Calculated properties

SevenNet-0 (machine-learned potential) run on tetragonal SrTi2Nb2O6 [No. 123], neutral Nb monovacancy (V(Nb)), 33-atom host supercell, chemical potentials taken from the elemental phases finished: formation energy E_f = 1.02 eV
BLYP run on Pt5Ni3Si8 [Pm], neutral Pt vacancy (site 1 of 5), 32-atom cell, from the pure elements (remark: doubtful: it includes the strain energy of another functional's geometry) finished: formation energy E_f = 0.59 eV
r²SCAN run on trigonal La2Au3Zn6 [No. 157], neutral Au on the La site (Au(La)), 33-atom host supercell, chemical potentials taken from the elemental phases (remark: doubtful) finished: formation energy E_f = 2.50 eV
optB88-vdW run on tetragonal La2Pd4Ga3Al [No. 115], neutral Ga monovacancy (V(Ga)) (4-fold site), 30-atom host supercell, chemical potentials taken from the elemental phases (remark: doubtful: it includes the strain energy of another functional's geometry) finished: formation energy E_f = 1.47 eV
HSE06 run on cubic Sr3CaO4 [No. 221], neutral He interstitial defect (He(i)), 32-atom host supercell, chemical potentials taken from the elemental phases finished: formation energy E_f = 1.25 eV
PBEsol run on tetragonal Nb7Au [No. 123], neutral Au monovacancy (V(Au)), Au-rich limit, 32-atom supercell finished: formation energy E_f = 3.13 eV
r2SCAN+SOC run on Mg4Ta3TiN8 [R-3m], neutral Ta vacancy, 32-atom cell, from the pure elements (remark: doubtful: it includes the strain energy of another functional's geometry) finished: formation energy E_f = 4.27 eV
r²SCAN run on tetragonal La2CuGa4Al3 [No. 115], neutral Al monovacancy (V(Al)) (5-fold site), 30-atom host supercell, chemical potentials taken from the elemental phases finished: formation energy E_f = 0.33 eV
HSE06 run on tetragonal BaMg2Ag4 [No. 139], neutral Ba monovacancy (V(Ba)), 28-atom host supercell, chemical potentials taken from the elemental phases (remark: doubtful: it includes the strain energy of another functional's geometry) finished: formation energy E_f = 2.27 eV
HSE06 run on triclinic CaPt5Sb [No. 2], neutral Pt monovacancy (V(Pt)) (12-fold site), 42-atom host supercell, chemical potentials taken from the elemental phases (remark: doubtful: it includes the strain energy of another functional's geometry) finished: formation energy E_f = 0.34 eV
mBEEF run on cubic Ra2ZrSnO6 [No. 225], neutral Ra on the Zr site (Ra(Zr)), 40-atom host supercell, chemical potentials taken from the elemental phases finished: formation energy E_f = 11.22 eV
r2SCAN+rVV10 run on trigonal CsFeMo2O8 [No. 147], neutral Fe on the Mo site (Fe(Mo)), 36-atom host supercell, chemical potentials taken from the elemental phases (remark: not the ground state) finished: formation energy E_f = 5.47 eV
r²SCAN run on trigonal In7GaP5As3 [No. 156], neutral P monovacancy (V(P)) (site 3 of 5), 48-atom host supercell, chemical potentials taken from the elemental phases finished: formation energy E_f = 2.86 eV
HSE06 run on tetragonal NbPt5Pd2 [No. 139], neutral Nb on the Pd site (Nb(Pd)), 32-atom host supercell, chemical potentials taken from the elemental phases (remark: doubtful: it includes the strain energy of another functional's geometry) finished: formation energy E_f = -2.43 eV
r²SCAN run on tetragonal LaPt2Zn2 [No. 123], neutral native Zn interstitial (Zn(i)), 30-atom host supercell, chemical potentials taken from the elemental phases finished: formation energy E_f = 1.05 eV
vdW-DF-cx run on orthorhombic ZnCrAlS4 [No. 74], neutral Cr on the Al site (Cr(Al)), 28-atom host supercell, chemical potentials taken from the elemental phases (remark: doubtful: it includes the strain energy of another functional's geometry) finished: formation energy E_f = 1.10 eV
SevenNet-0 (machine-learned potential) run on Co2HfCSi [Cmcm], neutral C interstitial, 30-atom cell, from the pure elements finished: formation energy E_f = 1.89 eV
HSE06 run on Mg3Ag4Al [R-3m], neutral Al-on-Ag antisite (next to 6 Ag, 1 Al and 7 Mg), 32-atom cell, from the pure elements (remark: doubtful: it includes the strain energy of another functional's geometry) finished: formation energy E_f = 0.75 eV
PBEsol run on Fe3Co4Pt [I4/mmm], neutral Co-on-Pt antisite, 32-atom cell, from the pure elements finished: formation energy E_f = 0.48 eV
r²SCAN run on tetragonal HgZnSe2 [No. 115], neutral Hg on the Se site (Hg(Se)), 32-atom host supercell, chemical potentials taken from the elemental phases finished: formation energy E_f = 2.30 eV
PET-MAD-S 1.6 (machine-learned potential) run on SnGe8Si3 [Pm], neutral Si vacancy (site 3 of 3), 24-atom cell, from the pure elements finished: formation energy E_f = 2.61 eV
r2SCAN+SOC run on Cd5S2Se2Te [P1], neutral Te-on-Se antisite (site 2 of 2), 30-atom cell, from the pure elements (remark: doubtful: it includes the strain energy of another functional's geometry) finished: formation energy E_f = 0.53 eV
r²SCAN run on trigonal HgZn5S6 [No. 156], neutral Zn monovacancy (V(Zn)) (site 3 of 5), 36-atom host supercell, chemical potentials taken from the elemental phases finished: formation energy E_f = 4.48 eV
PBEsol run on cubic V7Ru [No. 229], neutral Ru monovacancy (v(Ru)), Ru-rich limit, 32-atom supercell finished: formation energy E_f = 4.40 eV